Mg3Rh3Sn [R-3m, #166] by r²SCAN → formation enthalpy -0.6 eV per atom